Calculated properties

bare TiC(100), MoOCl4 adsorbed, 1.21 nm² cell
functional: r2SCAN+rVV10
shortest distance from the molecule's Mo to the surface's C: 2.06 Å
shortest distance from the molecule's Cl to the surface's Ti: 2.42 Å
shortest distance from the molecule's O to the surface's Ti: 2.07 Å
elongation of the molecule's most stretched Mo-Cl bond on adsorption: 14 %
net Bader charge of the adsorbed molecule: -1.00 e